Formula	Space group	System	Method	Remark	Result	experimental value
C<sub>2</sub>YZr<sub>2</sub>	R3m	-	DFT-r2SCAN	-	formation energy per atom -0.7 eV atom⁻¹	-
Si: the Si(001) surface with 1 Cl, 1 P and 4 H added, structure 4d4bd5	-	-	PBEsol	-	energy relative to the initial configuration -4.03 eV	-
BaThRu4B4	F222	(101) surface	DFT-r2SCAN	-	surface energy σ 1.4 J/m2	-
CaN<sub>2</sub>Nb	R-3m	(10-14) surface	DFT-PBE	-	E<sub>vac</sub> − E<sub>F</sub> 2.3 eV	-
Ag/3-layer AlAs/Ge(110) heterostructure	-	-	PBE	-	electron Schottky barrier 0.903 eV; ideal work of separation 1.49 J/m2; Schottky pinning parameter S 0.065	-
ThZnPN	P4/nmm	-	r2SCAN+rVV10	-	V/N 18 Å^3/atom	-
MoS2, doped with 10^19.5 cm⁻³ Nb, grown at 1100 °C with anion share 1	-	-	r2SCAN	in holes, at the solubility limit	log10 of the doping limit in cm⁻³ 20.71	-
HO–Si–CH<sub>2</sub>–Si–H dimer under −1% strain	-	-	DFT-PBE	-	sum of the strain and steric energies 0.13 eV per dimer; ionization energy 4.79 eV	-
tetragonal O<sub>3</sub>PbTi	-	-	DFT-r2SCAN	-	density ρ 7.60 g/cc; energy relative to competing phases -27 meV/atom; cohesive energy E<sub>c</sub> 5.75 eV atom⁻¹	density 7.999 g/cm³ (tetragonal, single crystal)
Mo<sub>2</sub>O<sub>8</sub>RbSc	P-3m1	-	DFT-r2SCAN	-	density ρ 3.38 g/cc; energy relative to competing phases -18 meV/atom; cohesive energy E<sub>c</sub> 5.81 eV atom⁻¹	-
HfO2: the (−111) surface of monoclinic HfO2 with 1 N and 3 H added, and 2 O removed, structure 06e667	-	-	PBEsol	-	energy relative to the initial configuration -1.51 eV	-
Dy2S3	Pnma	-	DFT-r2SCAN	-	bulk elastic modulus 87 GPa	-